scalar-relativistic Hartree-Fock gives an isolated neutral Mn–Ag atom pair (lowest-lying state found, measured from the free-atom dissociation limit) (remark: not checked against measurements) an interaction potential at an internuclear distance of 2 Å of 2.456 eV, an interaction potential at an internuclear distance of 2.2 Å of 0.867 eV and an interaction potential at an internuclear distance of 2.4 Å of 0.116 eV.

scalar-relativistic LDA predicts that an isolated neutral Be–O atom pair (lowest-lying state found, measured from the free-atom dissociation limit) (remark: not checked against measurements) has an interaction potential at an internuclear distance of 0.25 Å of 512.0 eV, an interaction potential at an internuclear distance of 0.3 Å of 338.3 eV, an interaction potential at an internuclear distance of 0.35 Å of 233.8 eV, an interaction potential at an internuclear distance of 0.4 Å of 168.4 eV, an interaction potential at an internuclear distance of 0.45 Å of 126.0 eV and an interaction potential at an internuclear distance of 0.5 Å of 97.46 eV.

scalar-relativistic CCSD(T) predicts that an isolated neutral Sc–Y atom pair (lowest-lying state found, measured from the free-atom dissociation limit) (remark: not checked against measurements) has an interaction potential at an internuclear distance of 1.5 Å of 17.32 eV, an interaction potential at an internuclear distance of 1.6 Å of 11.46 eV, an interaction potential at an internuclear distance of 1.8 Å of 4.441 eV, an interaction potential at an internuclear distance of 2 Å of 1.477 eV and an interaction potential at an internuclear distance of 2.2 Å of 0.391 eV.

scalar-relativistic Hartree-Fock predicts that an isolated neutral K–Ag atom pair (lowest-lying state found, measured from the free-atom dissociation limit) (remark: not checked against measurements) has an interaction potential at an internuclear distance of 2 Å of 3.419 eV, an interaction potential at an internuclear distance of 2.2 Å of 1.702 eV and an interaction potential at an internuclear distance of 2.4 Å of 0.740 eV.

scalar-relativistic LDA gives an isolated neutral Be–Te atom pair (lowest-lying state found, measured from the free-atom dissociation limit) (remark: not checked against measurements) an interaction potential at an internuclear distance of 1.5 Å of 2.609 eV, an interaction potential at an internuclear distance of 1.6 Å of 0.158 eV, an interaction potential at an internuclear distance of 1.8 Å of -2.424 eV and an interaction potential at an internuclear distance of 2 Å of -3.191 eV.

scalar-relativistic ωB97M-V predicts that an isolated neutral F–Co atom pair (lowest-lying state found, measured from the free-atom dissociation limit) (remark: not checked against measurements) has an interaction potential at an internuclear distance of 0.9 Å of 49.34 eV, an interaction potential at an internuclear distance of 1 Å of 27.98 eV, an interaction potential at an internuclear distance of 1.1 Å of 14.52 eV, an interaction potential at an internuclear distance of 1.2 Å of 6.286 eV, an interaction potential at an internuclear distance of 1.3 Å of 1.406 eV and an interaction potential at an internuclear distance of 1.4 Å of -1.399 eV.

scalar-relativistic LDA predicts that an isolated neutral Zn–Ag atom pair (lowest-lying state found, measured from the free-atom dissociation limit) (remark: not checked against measurements) has an interaction potential at an internuclear distance of 2.2 Å of -0.729 eV and an interaction potential at an internuclear distance of 2.4 Å of -0.933 eV.

scalar-relativistic Hartree-Fock gives an isolated neutral He–Sn atom pair (lowest-lying state found, measured from the free-atom dissociation limit) (remark: not checked against measurements) an interaction potential at an internuclear distance of 2.4 Å of 0.171 eV and an interaction potential at an internuclear distance of 2.6 Å of 0.091 eV.